{"compound": "Cd6MgZnS6Se2", "space_group": "Fmm2", "system": "+3.6% biaxial strain in the (010) plane, other dimensions held", "method": "WC", "computed E_g^dir [eV]": 0.814}